{"formula": "Cd3Zn3Ga2", "sg": "Amm2", "xc": "PBE", "remark": "doubtful: it includes the strain energy of another functional's geometry", "energy of formation [eV per atom]": 0.1}